Simulation summary

r2SCAN+rVV10 predicts that CsCuHfTe3 (Cmcm) has a magnetization M of 0.0 μ_B/atom.
the study of adsorption in HSE06 (starting from r2SCAN's structures) gives Zr<sub>2</sub>B(0001) (R-3m) an O adsorption energy (HSE06) of -3.473 eV.
r2SCAN predicts that Fe12GaSi3 (R-3m) has an E<sub>f</sub> of -0.2 eV/atom.
r2SCAN predicts that ferroelectric LiTaO<sub>3</sub>(11-20) (remark: perhaps lowered by a distortion) has an E<sub>surf</sub> of 1.4 J/m^2.
r2SCAN+rVV10 predicts that half-Heusler LaPtBi(210) (F-43m) has an E<sub>surf</sub> of 1.1 J/m^2.
HSE06 predicts that wolframite InTaO4 (P2/c) has a magnetization M of 0.0 μ_B/atom.
r2SCAN+D4 predicts that trigonal Ge<sub>2</sub>Sb<sub>2</sub>Te<sub>5</sub> has a V/N of 31 A^3/atom.
r2SCAN predicts that Ba<sub>3</sub>PdZn<sub>2</sub> (C2/m) has a V/N of 35 A^3/atom.
HSE06 with spin-orbit coupling where it matters, at 300 K gives ThRu<sub>2</sub>P<sub>2</sub> (Pnma) a hole density-of-states effective mass (HSE06) of 1.26 mₑ.
r2SCAN gives Tb<sub>2</sub>PtZn(111) (Fm-3m) a work function Φ of 3.3 eV.
r2SCAN gives TiTa<sub>2</sub>B<sub>2</sub>(110) (P4/mbm) (slab: large) an energy of hydrogen adsorption with the regularized-restored SCAN (r²SCAN) functional of -1.335 eV.
a fit to the RPA's screening (on r2SCAN's bands) predicts that Sb<sub>2</sub>Se<sub>2</sub>S (R-3m) has a range-separation parameter of 1.21 Å⁻¹.
r2SCAN gives Th<sub>2</sub>CN(10-17) (R-3m) an E<sub>surf</sub> of 1.2 J/m^2.
r2SCAN gives the (103) surface of Zr2Ag (I4/mmm) an E<sub>surf</sub> of 1.6 J/m^2.
r2SCAN predicts that MgZr<sub>5</sub>Al<sub>3</sub> (P6<sub>3</sub>/mcm) has an E<sub>f</sub> of -0.4 eV/atom.
r2SCAN gives β-HgB<sub>4</sub>O<sub>7</sub>(111) (remark: may be polar) an E<sub>surf</sub> of 1.0 J/m^2.
r2SCAN predicts that CuNi<sub>2</sub>O<sub>4</sub> (P-1) has a V/N of 10 A^3/atom.
r2SCAN predicts that MgVO<sub>3</sub> (P-1) (element: Li) has a theoretical specific capacity for lithium insertion of 106 mAh/g.
the study of a defect in DD-RSH-CAM (with r2SCAN's lattice and size correction) predicts that an yttrium-on-indium antisite defect in Y<sub>3</sub>InO<sub>6</sub> (R-3) has an E<sub>C</sub> − E<sub>D</sub> (DD-RSH-CAM) of 5.43 eV.
r2SCAN gives PbSc<sub>2</sub>S<sub>4</sub> (Pnma) an E<sub>f</sub> of -1.8 eV/atom.
r2SCAN+rVV10 gives CdGa6Te10 (C2) an E<sub>f</sub> of -0.4 eV/atom.
r2SCAN predicts that a neutral missing aluminum atom in AlHf<sub>3</sub>N<sub>2</sub> (P6<sub>3</sub>/mmc) (Al-rich conditions) has a defect formation energy of 3.9 eV.
r2SCAN predicts that ScZrN<sub>2</sub>(20-21) (P6<sub>3</sub>/mmc) has an E<sub>surf</sub> of 2.0 J/m^2.
r2SCAN predicts that LiPd2Ag3 (Cmmm) has an incompressibility of 107 GPa.
G0W0@HSE06 gives Mg<sub>7</sub>In<sub>8</sub>SnSe<sub>16</sub>S<sub>4</sub> (P3m1) (start: HSE06, carriers: holes) a m<sub>h</sub>* (G0W0, lightest direction) of 0.57 mₑ, a maximum directional hole effective mass (G₀W₀) of 42.48 mₑ, an assured hole DOS mass m<sub>dh</sub> from single-shot GW of 1.31 mₑ, a hole complexity factor (G0W0) of 1.9 and an assured hole complexity factor (G0W0) of 1.9.
r2SCANh gives Cd12Zn3SnS16 (I-43m) (no spin) a density of 4.61 g/cm³.
r2SCAN gives antiperovskite Co<sub>3</sub>ZnN a magnetization M of 0.7 μ_B/atom.
r2SCAN gives Pd<sub>2</sub>Pt<sub>8</sub>Zn (C2/m) a V/N of 15 A^3/atom.
DD-RSH-CAM with spin-orbit coupling predicts that BaSrHfSnO<sub>6</sub> (F-43m) has a theoretical DD-RSH-CAM direct–fundamental gap difference E<sub>g</sub>,dir − E<sub>g</sub> of 0.00 eV.
r2SCAN gives Ta<sub>2</sub>NbPd<sub>3</sub>(011) (Pmma) an E<sub>surf</sub> of 2.3 J/m^2.
r2SCANh predicts that Sc<sub>16</sub>W<sub>15</sub>N<sub>48</sub>Te (R3) has a V/N of 12 A^3/atom.
r2SCAN gives SrAu<sub>10</sub>Zn<sub>2</sub>(133) (Fmmm) an E<sub>surf</sub> of 0.9 J/m^2.